First-principles data

r2SCAN with semicore states run on non-crystalline InGaZnO₄ formed by cooling at 3 kelvin per picosecond, 24 Ga atoms, defect-free quenched configuration #3 (remark: such values missed their lab check; a learned potential made the glass) finished: mean absolute ⁷¹Ga quadrupolar coupling constant C_Q over all sites = 16.1 MHz, magnitude of the ⁷¹Ga quadrupole coupling constant C_Q averaged over the 15 atoms with 4 O nearest neighbors = 16.7 MHz, magnitude of the ⁷¹Ga quadrupole coupling constant C_Q averaged over the 9 atoms with 5 O nearest neighbors = 15.2 MHz
HSE06 on r2SCAN geometries run on amorphous In-Ga-Zn oxide (In:Ga:Zn = 4:2:3), 16 Ga atoms, defect-free, quenched sample 2 (remark: such values missed their lab check; a learned potential made the glass) finished: mean absolute ⁷¹Ga quadrupolar coupling constant C_Q over all sites = 15.9 MHz, magnitude of the ⁷¹Ga quadrupole coupling constant C_Q averaged over the 12 atoms with 4 O nearest neighbors = 15.4 MHz, magnitude of the ⁷¹Ga quadrupole coupling constant C_Q averaged over the 4 atoms with 5 O nearest neighbors = 17.5 MHz